clean Si(001)-(2×1) surface, band of the Si-H stretch of SiH2 bonded to two Si (2 modes per cell) at the reacting site after the step Si2H6(g) → Si2H5* + H* (at the two atoms of one dimer (bare Si and bare Si)), computational cell 2.4 nm² in area by DFT-PBEsol (remark: the product may have lower forms) → intensity-weighted harmonic frequency ΣI_iω_i/ΣI_i 2121 cm^-1